Simulation summary

1. LaVO2(IO3)4·H2O [P21]: r2SCAN meta-GGA electron effective mass 15.00 m_e
2. calcium zinc oxysulfide [Pca2_1]: r2SCAN meta-GGA electron effective mass 0.36 m_e
3. TlPbAlF6 (thallium lead aluminum fluoride) [Imma]: r2SCAN meta-GGA electron effective mass 0.87 m_e
4. Ta2WO6 (tantalum tungsten oxide) [P4_2/mnm]: r2SCAN+U electron effective mass 1.10 m_e
5. La2ThSe5 [Pnma]: r2SCAN+rVV10 electron effective mass 0.80 m_e
6. K2Mg2(SO4)3 [P213]: r2SCAN meta-GGA electron effective mass 0.53 m_e
7. Na2CuMgF6 [P21/c]: r2SCAN meta-GGA electron effective mass 8.50 m_e
8. Si(PO4)(OH) [C2/c]: r2SCAN meta-GGA electron effective mass 0.49 m_e